Computed values

We ran r²SCAN+DMFT at 600 K with a fixed double counting, paramagnetic, from the conductivity under 0.5 eV on Y2Co5B4 in Fmmm and found that its DMFT plasma frequency from the optical conductivity below 0.5 eV is 3.28 eV.